| Formula | Case | Method | Remark | ⁷¹Ga quadrupolar coupling constant C_Q [MHz] |
|---|---|---|---|---|
| low-density amorphous InGaZnO4 (5.53 g/cm³) | Ga atom (bonded to 5 O; 3.53 Å from the defect) at an O vacancy holding one H (charge +1; as H on metal; the missing O was bonded to 1 In and 2 Ga; nearest metals Ga at 1.7 Å, In at 2.2 Å, Ga at 2.5 Å, Zn at 3.0 Å and Ga at 3.5 Å) | LAK on r2SCAN geometries | such values missed their lab check; a learned potential made the glass | -24.8 |
| amorphous Ga-Zn oxide (Ga:Zn = 1:1) | Ga atom (bonded to 5 O at 1.88 to 2.02 Å), defect-free, quenched sample 2 | HSE06 on r2SCAN geometries | such values missed their lab check; a learned potential made the glass; the sign means little, as η is near 1 | 12.9 |
| amorphous gallium-zinc oxide (5:1 Ga:Zn) | Ga atom (bonded to 5 O; 3.50 Å from the defect) at an O vacancy (charge +2; the missing O was bonded to 3 Ga; nearest metals Ga at 2.3 Å, Ga at 2.3 Å, Ga at 2.6 Å, Ga at 2.8 Å and Ga at 3.5 Å) | LAK on r2SCAN geometries | such values missed their lab check; a learned potential made the glass | -12.4 |
| amorphous In-Ga-Zn oxide (In:Ga:Zn = 1:3:2) | Ga atom (bonded to 4 O; 3.64 Å from the defect) at an O vacancy (charge 0; the missing O was bonded to 2 In, 1 Ga and 1 Zn; nearest metals In at 1.8 Å, In at 1.9 Å, Ga at 2.2 Å, Zn at 2.5 Å and Ga at 3.6 Å) | HSE06 on r2SCAN geometries | such values missed their lab check; a learned potential made the glass | 14.2 |